{"compound": "FePt(001) [P4/mmm] deposited on CaMoO4(001) [I41/a]", "method": "r2SCAN+rVV10", "remark": "this method failed a lab check: work of separation", "work of separation [J m⁻²]": 1.46}
{"compound": "amorphous Ge0.7Si0.3O2 deposited on 1L WSe2", "method": "r2SCAN", "remark": "a learned potential made the glass; this method failed its lab check", "insulator mass density ρ [g/cm³]": 3.104, "relative permittivity of the insulating film at optical frequencies": 2.358}
{"compound": "Sr4P2O(001) [I4/mmm] deposited on SiO2(001) [P41212]", "method": "r2SCAN+rVV10", "minimum interfacial distance [Å]": 2.17}
{"compound": "Pb2ZrTiO6(110) [I4mm] [perovskite (100)] deposited on Na3P(0001) [P63/mmc]", "method": "r2SCAN+rVV10", "work of separation [J m⁻²]": 1.32, "minimum interfacial distance [Å]": 2.23, "interface dipole potential [eV]": 0.88}